First-principles data

PET-OMat-S (machine-learned potential) run on monoclinic FeRuS4 (space group P2/m), neutral Fe-on-Ru antisite defect (Fe_Ru), biaxial ε_∥ = +1.5%, (010) plane in the ordered lattice's basis, cell size 24 atoms, μ_i at pure-element values finished: defect formation energy = 0.01 eV
WC run on cubic Hf3GeO8 (space group P-43m), neutral vacancy on the Hf sublattice (V_Hf), pure-element reservoirs, 24-atom supercell finished: defect formation energy = 17.28 eV